PBEsol gives the (100) tetragonal FeCo2Pt surface [I-4m2, #119] (5.4 Å thin film) a specific surface energy of 2.74 J m-2.

HSE12s predicts that the (110) cubic Ra2TlTaO6 surface [Fm-3m, #225] (12.0 Å thin film) (remark: doubtful: it includes the strain energy of another functional's geometry) has a specific surface energy of 1.10 J m-2.